DFT results

Within PBEsol, YIn2S3 [P-3m1] is found to have a lowest Γ-point phonon frequency excluding acoustic modes (imaginary reported as negative) of 20.58 cm⁻¹. Cs1 H2 I4 K1 [I422] was studied in PET-MAD-S 1.6 (machine-learned potential), where its lowest Γ-point phonon frequency excluding acoustic modes (imaginary reported as negative) equals 23.15 cm⁻¹. Ga2IBr [C2/m] was studied in rVV10, where its lowest Γ-point phonon frequency excluding acoustic modes (imaginary reported as negative) equals -36.28 cm⁻¹. Cu2 Mg1 Te2 [R-3m] was studied in PBEsol, where its lowest Γ-point phonon frequency excluding acoustic modes (imaginary reported as negative) equals 43.07 cm⁻¹. Within r²SCAN, Hg1 Mg2 Te4 Zn1 [Pmm2] (using the Cd2HgZnTe4 cell parameters) is found to have a lowest Γ-point phonon frequency excluding acoustic modes (imaginary reported as negative) of 27.23 cm⁻¹. Ge3 Si2 [I4_1/amd] was studied in r²SCAN, where its lowest Γ-point phonon frequency excluding acoustic modes (imaginary reported as negative) equals 70.76 cm⁻¹. B2 Ba2 Cd1 O6 [C2/m] (under uniaxial strain of +3% in the [010] direction, other dimensions fixed) was studied in PBEsol, where its lowest Γ-point phonon frequency excluding acoustic modes (imaginary reported as negative) equals 74.61 cm⁻¹, its ⟨ε∞⟩ equals 3.649 and its orientationally averaged refractive index in the long-wavelength limit equals 1.910. TiNiCuAl [F-43m] (+1% biaxial strain in the (001) plane, other dimensions held) was studied in MACE-MPA-0 (machine-learned potential), where its lowest Γ-point phonon frequency excluding acoustic modes (imaginary reported as negative) equals 110.6 cm⁻¹. Within PET-MAD-S 1.6 (machine-learned potential), La4 S1 Se5 [P-1] is found to have a lowest Γ-point phonon frequency excluding acoustic modes (imaginary reported as negative) of 58.02 cm⁻¹. Al2 Ga1 In3 N6 [P3m1] (+2.4% biaxial strain parallel to (0001)) was studied in PBEsol, where its lowest Γ-point phonon frequency excluding acoustic modes (imaginary reported as negative) equals 56.19 cm⁻¹. Within r²SCAN, Ir1 Mn1 Nb1 Ru1 [F-43m] (+1% biaxial strain parallel to (111)) is found to have a lowest Γ-point phonon frequency excluding acoustic modes (imaginary reported as negative) of 172.8 cm⁻¹. Cd2 Te5 Zn3 [I-4m2] (+3.6% shear, axes [100] and [001]) was studied in PBEsol, where its lowest Γ-point phonon frequency excluding acoustic modes (imaginary reported as negative) equals 31.91 cm⁻¹. Ti2AgCuAl2 [P-6m2] was studied in MACE-MPA-0 (machine-learned potential), where its lowest Γ-point phonon frequency excluding acoustic modes (imaginary reported as negative) equals 69.80 cm⁻¹. Within r²SCAN, Zn2SnSiN4 [I-4] (+2% biaxial strain in the (001) plane, other dimensions held) is found to have a lowest Γ-point phonon frequency excluding acoustic modes (imaginary reported as negative) of 158.7 cm⁻¹, a ⟨ε∞⟩ of 5.851 and an orientationally averaged refractive index in the long-wavelength limit of 2.419. Within r²SCAN, GeS2 [Pnnm] is found to have a lowest Γ-point phonon frequency excluding acoustic modes (imaginary reported as negative) of -158.1 cm⁻¹. C6 Ti3 W1 Zr2 [P4/mmm] was studied in PET-MAD-S 1.6 (machine-learned potential), where its lowest Γ-point phonon frequency excluding acoustic modes (imaginary reported as negative) equals 71.87 cm⁻¹. As1 Ta1 [I4_1md] (+1.5% shear, axes [001] and [110]) was studied in LDA, where its lowest Γ-point phonon frequency excluding acoustic modes (imaginary reported as negative) equals 126.7 cm⁻¹. Ca1 N2 Ti1 [Pmmn] was studied in r²SCAN, where its lowest Γ-point phonon frequency excluding acoustic modes (imaginary reported as negative) equals 122.4 cm⁻¹, its lattice thermal conductivity (κxx + κyy + κzz)/3 at 300 K equals 8.370 W m⁻¹ K⁻¹ and its Tr(κL)/3 at 300 K with zero isotopic mass variance equals 8.451 W m⁻¹ K⁻¹. Within MACE-MPA-0 (machine-learned potential), Au1 Ca1 Cu1 Si2 [I-4m2] is found to have a lowest Γ-point phonon frequency excluding acoustic modes (imaginary reported as negative) of 66.88 cm⁻¹. Cu1 Ga3 Sc2 [P3m1] was studied in HSE06, where its lowest Γ-point phonon frequency excluding acoustic modes (imaginary reported as negative) equals 120.0 cm⁻¹. Within HSE06, WMnAl [I4mm] (on the lattice of CrMnAl) is found to have a lowest Γ-point phonon frequency excluding acoustic modes (imaginary reported as negative) of 269.8 cm⁻¹. Within PBEsol, O1 Sc6 [P-31m] (1 GPa) is found to have a lowest Γ-point phonon frequency excluding acoustic modes (imaginary reported as negative) of 154.4 cm⁻¹. Within PBEsol, AlIn3N2PAs [P1] (-2% uniaxial strain along [001]) is found to have a lowest Γ-point phonon frequency excluding acoustic modes (imaginary reported as negative) of 74.91 cm⁻¹. Within PBEsol, YScCdAg [P4mm] is found to have a lowest Γ-point phonon frequency excluding acoustic modes (imaginary reported as negative) of 92.46 cm⁻¹ and an e-ph resistivity at 300 K (I ∥ c) of 76.34 μΩ cm.